Simulation summary

r2SCAN+D3(BJ) predicts that a nanosheet of NbS2 in P-6m2 (layer count 1) has a near-Fermi-level density of states (DOS, window half-width ≈ 0.2 eV) of 0.931 states/eV per atom.
MACE-MPA-0 (machine-learned potential) gives Zn2Pt2Ba in I4/mmm a single-crystal elastic constant C44 of 32.02 GPa, a Poisson's ratio (Hill) of 0.365, a longitudinal sound velocity vl (polycrystalline) of 3.349 km s⁻¹, a transverse sound velocity vt of the polycrystalline aggregate of 1.544 km s⁻¹ and a Debye temperature from elastic constants of 186.1 K.
r²SCAN gives the CuNbTe2(010) surface in P21/m (film 5.7 angstroms in thickness) an ionization potential of 4.66 eV.
r²SCAN gives a Cu_Rh center in Rh3Ti in Pm-3m (dopant: Cu, 8.33%) a lattice parameter along the a axis of 3.811 Å, a ⟨dNN⟩ (dopant site, 12-fold coordination) of 2.690 Å and a change in average atomic volume of -0.783 %.